Computed values

adsorbed BCl3 on Rh(211) | detailed balance with unit sticking on RPBE//rev-vdW-DF2 (remark: the same calculation in rev-vdW-DF2 missed its lab check on binding energies) | desorption rate constant at 200 °C, log10(k/s⁻¹) 10.1 | desorption rate constant at 300 °C, log10(k/s⁻¹) 11.1 | desorption rate constant at 400 °C, log10(k/s⁻¹) 11.8